DFT results

| Compound | Space group | System | Theory | Result |
|---|---|---|---|---|
| LiMgB3C3 | P6322 | - | r2SCAN | magnetic moment 0.00 μB/atom |
| Bi₂Mg₅Sb₈ | I4₁22 | temperature: 300 | r2SCAN+rVV10 | lattice thermal conductivity along c at 300 K by the Boltzmann equation in r2SCAN 1.80 W/(m K) |
| SnO | P31c | - | TASK | calculated excess of the least direct gap over the band gap in TASK 0.18 eV |
| AsIn₃S₃(113̄) | Cm | - | r2SCAN+rVV10 | surface energy 0.62 J/m2 |